Calculated properties

Crystal  Space group  System  Theory  Remark  E<sub>form</sub> (E<sub>F</sub> at midgap) [eV]  Favoured charge state with the Fermi energy at the middle of the band gap [e]
2H-MoS<sub>2</sub>  -  point defect In<sub>Mo</sub>, each chemical potential set to the energy per atom of the pure element  rev-vdW-DF2 with HSE06 band edges  a lower state may be missing; not checked against measurements  4.90  -1
CuAu-ordered Ga<sub>0.5</sub>Al<sub>0.5</sub>As  P-4m2  point defect Si<sub>Ga</sub>, ordered compound, μ<sub>i</sub> set to the pure elements  rev-vdW-DF2 with HSE06 band edges  not checked against measurements  0.87  1
rutile TiO<sub>2</sub>  -  point defect W<sub>i</sub>, each chemical potential set to the energy per atom of the pure element  rev-vdW-DF2 with HSE06 band edges  a lower state may be missing; the guest may have taken a host atom's site; an unsure finite-size correction; not checked against measurements  -4.14  6
hexagonal BN  -  point defect Co<sub>B</sub>, each chemical potential set to the energy per atom of the pure element  r2SCAN+rVV10 with HSE06 band edges  not converged with the cell's size; not checked against measurements  6.55  0.00